First-principles data

IrWGe (#216) was studied in DFT (PBEsol), where its elastic stiffness coefficient c<sub>44</sub> equals 71.57 GPa, its free-carrier plasma energy averaged over all directions equals 4.672 eV, its direction-averaged ρλ equals 9.668 10⁻¹⁶ Ω m², its Hill-averaged Poisson ratio equals 0.388, its longitudinal wave velocity of the polycrystalline aggregate equals 4.597 km s⁻¹ and its transverse elastic wave velocity in the polycrystal equals 1.969 km s⁻¹.
Within DFT (PBEsol), La<sub>3</sub>AsO<sub>6</sub> (#148) is found to have an elastic stiffness coefficient c<sub>33</sub> of 132.9 GPa, an elastic stiffness coefficient c<sub>44</sub> of 36.10 GPa, a frequency of the highest optical mode at Γ in the computed cell of 486.3 cm^-1, a Hill-averaged Poisson ratio of 0.358, a longitudinal wave velocity of the polycrystalline aggregate of 5.408 km s⁻¹ and a transverse elastic wave velocity in the polycrystal of 2.545 km s⁻¹.